Calculated properties

formula & space group & method & RPA-induced shrinkage [%] \\
\hline
CsAg₃Se₂ & C2/m & derived from our DFT code (r²SCAN) and from the RPA on the volume (on r²SCAN's orbitals) & 3.0 \\
SrAg₈Ga₄ & I4/mmm & derived from our DFT code (r²SCAN) and from the RPA on the volume (on r²SCAN's orbitals) & 0.7 \\
LaMgAg & P-62m & derived from VASP (r²SCAN) and from the RPA on the volume (on r²SCAN's orbitals) & 2.4 \\
AgSn₂Te₃ & Immm & derived from our DFT code (r²SCAN) and from the RPA on the volume (on r²SCAN's orbitals) & 2.6 \\